Calculated properties

formula, symmetry, system, theory, result
Pb3Se4, C2/m, on the lattice of Sn3Se4, r²SCAN, average distance from each atom to its closest neighbor 2.854 angstrom; ⟨d⟩ from the Pb site to its 6 NNs 2.927 angstrom
Hf3S, #167, on the lattice of Ti3S, r²SCAN, average distance from each atom to its closest neighbor 2.306 angstrom; ⟨d⟩ from the Hf site to its 2 NNs 2.306 angstrom
V3W5, #229, "+1.5% biaxial strain in the (110) plane, other dimensions held", r²SCAN, average distance from each atom to its closest neighbor 2.694 angstrom; minimum first-shell coordination distance d_min of W 2.694 angstrom; maximum first-shell bond length around tungsten 2.721 angstrom
RbIF6, #148, on the lattice of CsIF6, r²SCAN, average distance from each atom to its closest neighbor 2.127 angstrom; ⟨d⟩ from the Rb site to its 12 NNs 3.171 angstrom
CsYS2, #166, on the lattice of CsLaS2, r²SCAN, average distance from each atom to its closest neighbor 3.060 angstrom; ⟨d⟩ from the Y site to its 6 NNs 2.866 angstrom
In2Se, #164, on the lattice of In2Te, r²SCAN, average distance from each atom to its closest neighbor 3.042 angstrom; ⟨d⟩ from the Se site to its 6 NNs 3.042 angstrom
HfVS2Te2, #164, on the lattice of HfSnS2Te2, rVV10, average distance from each atom to its closest neighbor 2.714 angstrom; ⟨d⟩ from the V site to its 6 NNs 2.521 angstrom
SrZn2P, #119, on the lattice of SrAu2P, r²SCAN, average distance from each atom to its closest neighbor 2.667 angstrom; ⟨d⟩ from the Zn site to its 2 NNs 2.472 angstrom
TaW2Nb, #216, on the lattice of TaW2Mo, GGA-PBEsol, average distance from each atom to its closest neighbor 2.750 angstrom; ⟨d⟩ from the Nb site to its 8 NNs 2.750 angstrom
Be3N2, #194, "+2.4% biaxial strain in the (0001) plane, other dimensions held", HSE, average distance from each atom to its closest neighbor 1.701 angstrom; minimum first-shell coordination distance d_min of Be 1.666 angstrom; maximum first-shell bond length around beryllium 1.836 angstrom
Cu3Sn4, C2/m, on the lattice of Au3Sn4, GGA-PBEsol, average distance from each atom to its closest neighbor 2.747 angstrom; ⟨d⟩ from the Cu site to its 8 NNs 2.852 angstrom
marcasite-type FeSe2, Pnnm, "+3% biaxial strain in the (010) plane, other dimensions held", r²SCAN, average distance from each atom to its closest neighbor 2.382 angstrom; minimum first-shell coordination distance d_min of Se 2.382 angstrom; maximum first-shell bond length around selenium 2.583 angstrom
Li2Cu, #139, on the lattice of Ag2Cu, r²SCAN, average distance from each atom to its closest neighbor 2.604 angstrom; ⟨d⟩ from the Li site to its 12 NNs 2.860 angstrom
CdHg4S3Te2, #160, on the lattice of MgHg4S3Te2, r²SCAN, average distance from each atom to its closest neighbor 2.629 angstrom; ⟨d⟩ from the Cd site to its 4 NNs 2.775 angstrom
BaSr3Al8, #156, on the lattice of BaCa3Al8, r²SCAN, average distance from each atom to its closest neighbor 3.010 angstrom; ⟨d⟩ from the Sr site to its 16 NNs 3.404 angstrom
Cd3Se2Te, #25, on the lattice of Hg3Se2Te, GGA-PBEsol, average distance from each atom to its closest neighbor 2.685 angstrom; ⟨d⟩ from the Cd site to its 4 NNs 2.712 angstrom
Sr2BeN2, I4/mmm, on the lattice of Ca2BeN2, r²SCAN, average distance from each atom to its closest neighbor 1.905 angstrom; ⟨d⟩ from the Sr site to its 5 NNs 2.526 angstrom
LiNbO2, #194, "+2.4% biaxial strain in the (11-20) plane, other dimensions held", r²SCAN, average distance from each atom to its closest neighbor 2.144 angstrom; minimum first-shell coordination distance d_min of Nb 2.145 angstrom; maximum first-shell bond length around niobium 2.168 angstrom
In5Al3P4Sb4, #160, on the lattice of In5Al3As4Sb4, r²SCAN, average distance from each atom to its closest neighbor 2.598 angstrom; ⟨d⟩ from the P site to its 4 NNs 2.605 angstrom
AlBP2, #115, "+1% biaxial strain in the (001) plane, other dimensions held", r²SCAN, average distance from each atom to its closest neighbor 2.135 angstrom; minimum first-shell coordination distance d_min of B 2.073 angstrom; maximum first-shell bond length around boron 2.073 angstrom
hexagonal perovskite BaNiO3, -, "-3% uniaxial strain along [0001], other dimensions held", HSE, average distance from each atom to its closest neighbor 2.040 angstrom; minimum first-shell coordination distance d_min of Ni 1.842 angstrom; maximum first-shell bond length around nickel 1.842 angstrom
monoclinic LaNbO4, -, "+2.4% biaxial strain in the (001) plane, other dimensions held", r²SCAN, average distance from each atom to its closest neighbor 1.982 angstrom; minimum first-shell coordination distance d_min of Nb 1.860 angstrom; maximum first-shell bond length around niobium 1.891 angstrom
Hg3Se2Te, #156, on the lattice of Cd3Se2Te, r²SCAN, average distance from each atom to its closest neighbor 2.685 angstrom; ⟨d⟩ from the Hg site to its 4 NNs 2.719 angstrom
Lu4C3, #220, on the lattice of Sc4C3, r²SCAN, average distance from each atom to its closest neighbor 2.292 angstrom; ⟨d⟩ from the Lu site to its 3 NNs 2.292 angstrom